First-principles data

| crystal | symmetry | method | remark | result |
|---|---|---|---|---|
| Cs3BaPb2Cl9 | P-3m1 | r2SCAN+rVV10 shifted to the HSE06 gap | - | refractive index extrapolated to infinite wavelength 1.76; high-frequency dielectric constant 3.09; n at 589 nm 1.81; birefringence Δn at long wavelengths 0.008; birefringence at a wavelength of 589 nm 0.009; Abbe number Vd 22 |
| tetragonal Ba2RhAuGa | P4/nmm | DFT (r2SCAN) | - | plasma frequency 2.27 eV; r.m.s. Fermi speed 3.65 ×10⁵ m/s; ρ0λ product 37.2 ×10⁻¹⁶ Ω m²; lowest Drude plasma frequency 1.15 eV; max. plasma freq. 2.66 eV; ρ × λ (best axis) 28.1 ×10⁻¹⁶ Ω m² |
| triclinic C16H14Cl2O2 | P-1 | r2SCAN+rVV10 | - | number of electrons in occupied 2p states per C atom 2.8; centroid of the occupied C 2p PDOS (E_VBM = 0) -4.57 eV; number of electrons in occupied 1s states per H atom 0.7; centroid of the occupied H 1s PDOS (E_VBM = 0) -5.32 eV; number of electrons in occupied 2p states per O atom 4.5; centroid of the occupied O 2p PDOS (E_VBM = 0) -3.61 eV |
| Bi2ZnCoO6 | R3 | r2SCAN+U | - | calculated VBM–CBM gap 0.2 eV |
| tetragonal Sc2MgIr4Al | P4/mmm | DFT (r2SCAN) | - | average Bader volume of Sc 8.9 Å³; average Bader volume of Mg 4.9 Å³; average Bader volume of Ir 23.6 Å³; average Bader volume of Al 5.3 Å³ |
| monoclinic Ba6RhAs2I3 | C2/m | r2SCAN+rVV10 | - | average Bader volume of Ba 30.2 Å³; average Bader volume of Rh 39.9 Å³; average Bader volume of As 46.3 Å³; average Bader volume of I 54.2 Å³ |
| C4H17B11 | P21/m | r2SCAN + spin-orbit coupling | - | VB spin splitting 0.00 meV; valence-band spin-splitting coefficient α 0.00 eV Å; energy separation of the spin-split conduction bands 0.00 meV; conduction-band spin-splitting coefficient α 0.00 eV Å |
| cubic Cu15Si4 | I-43d | DFT (r2SCAN) | metallic, and in good metals electrons carry most of the heat | K/μ 2.63; P-wave velocity VP 5.56 km s⁻¹; speed of sound (transverse waves) 2.79 km s⁻¹; mean sound velocity vm 3.13 km s⁻¹; Debye temperature 411 K; κph,min 1.2 W m-1 K-1 |